Calculated properties

WC-type MoN, Sb_{Mo} defect, 12.5% Sb-doped by DFT-LDA => density of states within about 0.4 eV of the Fermi energy 0.496 states/eV per atom
AgInSTe in Cc, #9, (010) surface plane, 8.6 Å thick by MS1 (remark: doubtful: it includes the strain energy of another functional's geometry) => specific surface energy 0.30 J m-2
Hf₂ZrSeTe₅ in P3m1, #156 by rVV10 => density of states within about 0.4 eV of the Fermi energy 0.267 states/eV per atom
Mg₄YCu₂ intermetallic in R3̄m, #166 by OFR2 => calculated VBM–CBM gap 0.00 eV